Simulation summary

PBEsol run on KNaTa₂S₆ [P4/mmm], at a pressure of 8 GPa finished: V/N = 20.4 Å^3/atom
MEAM (force field) run on FeCoNi₂ [Pmm2], -1.2% equibiaxial strain in (100) finished: strain energy per atom = 3.001 meV per atom, direction-averaged in-plane stress σip (positive for tension) = -3.629 GPa
PET-OMat-S (machine-learned potential) run on Sn2GeSi [P-4m2] finished: frequency of the lowest Γ-point optical mode (negative values denote imaginary frequencies) = 55.42 cm-1
LDA run on Bi₄PO₄I [C2/m] finished: V/N = 19.2 Å^3/atom
PBEsol run on InGaPAs [I212121] finished: directional harmonic mean hole mass ⟨1/mh*⟩⁻¹ = 0.077 m₀
TPSS run on tetragonal Mo2B [I4/mcm] finished: N(E) within ~0.2 eV of EF = 0.701 states/eV per atom
MACE-MPA-0 (machine-learned potential) run on LaAg₂Al₃ [P6/mmm] finished: frequency of the lowest Γ-point optical mode (negative values denote imaginary frequencies) = 79.44 cm-1
PET-OMAD-S (machine-learned potential) run on Cs₆OBr₄ [R-3c], -2.25% equibiaxial strain in (10-10) finished: strain energy per atom = 3.197 meV per atom, direction-averaged in-plane stress σip (positive for tension) = -0.558 GPa
HSE06 run on ZB indium arsenide, [001], [110] shear strain component = +5.4% (remark: doubtful: the gap is so narrow that the bands may be crossed or inverted) finished: calculated VBM–CBM gap = 0.05 eV [measured: unstrained InAs (F-43m): band gap 0.35 eV (298 K)]
MEAM (force field) run on 6H-SiC [P63mc], started as P63mc finished: E − E(R3m) = -382.8 meV per atom
PBEsol run on GaAl4N5 [Imm2] finished: V/N = 10.7 Å^3/atom
PBEsol run on VTiSi₂ [Cmmm], -1.5% uniaxial deformation along [001] finished: N(E) within ~0.2 eV of EF = 0.628 states/eV per atom, average electron speed at the Fermi level = 3.328 10⁵ m/s, strain energy per atom = 1.660 meV per atom, uniaxial stress (+ tensile, − compressive) = -2.759 GPa